Computed values

Q: What does DFT (r2SCAN) give for Cd4SSe2Te [I-4m2]?
A: The electronic DOS in a window of about ±0.2 eV centered on the Fermi energy is 0.204 states/eV per atom.

Q: What does DFT (LDA) give for ZrTiSSe<sub>3</sub> [Pm, #6] (under uniaxial strain of +1% in the [001] direction)?
A: The electronic DOS in a window of about ±0.2 eV centered on the Fermi energy is 0.157 states/eV per atom.

Task: estimate the DFT (LDA) result for NbMo<sub>2</sub>S<sub>3</sub>Se<sub>3</sub> [P3m1, #156].
Answer: electronic DOS in a window of about ±0.2 eV centered on the Fermi energy 0.313 states/eV per atom

Q: What does DFT (LDA) give for Sn<sub>2</sub>PtTe<sub>6</sub> [P-3m1, #164] (ε<sub>biax</sub> = -3.6% in the (10-10) plane, all other strains zero)?
A: The electronic DOS in a window of about ±0.2 eV centered on the Fermi energy is 0.480 states/eV per atom.

Task: estimate the DFT (PBEsol) result for palladium (-0.75% isotropic strain within the (111) plane).
Answer: electronic DOS in a window of about ±0.2 eV centered on the Fermi energy 2.192 states/eV per atom, mean Fermi speed 3.011 10⁵ m/s, strain energy per atom 1.355 meV/atom and average of the two in-plane principal stresses (tension taken as positive) -2.318 GPa

Task: estimate the DFT (PBEsol) result for Zr3Nb2C4 [C2/m].
Answer: electronic DOS in a window of about ±0.2 eV centered on the Fermi energy 0.297 states/eV per atom

Q: What does hybrid DFT (HSE06) give for Mo2WN [P63/mmc]?
A: The electronic DOS in a window of about ±0.2 eV centered on the Fermi energy is 0.466 states/eV per atom.

Task: estimate the MGGAC result for InTa3Bi5 [P6/mmm].
Answer: electronic DOS in a window of about ±0.2 eV centered on the Fermi energy 0.523 states/eV per atom